Simulation summary

Q: What does PBEsol on HSE06 geometries give for Fe_{i}–In_{Si} in Si (charge +1, spin 2, about Cs symmetry, nucleus: Si with 4 Si at 2.36 Å, 5.93 Å from the atom with the most spin, mean of 2 alike) (remark: another electronic state than HSE06's; not a gapped ground state in this method; the isotropic part lacks core polarization)?
A: The ²⁹Si a_iso is -4.02 MHz and the axial spin-dipolar term b of the ²⁹Si A-tensor (A∥ = a_iso + 2b) is -0.69 MHz.